[r2SCAN] O6 Sc3 Y1(001) surface [P2₁/m], terminated by O over ScO, from the bulk band edges: electron affinity χ = 2.61 eV
[r2SCAN] 2H-CuAlO₂(21-30) surface [P6₃/mmc], terminated by CuO₂ over 2 Al, from the bulk band edges: electron affinity χ = 2.49 eV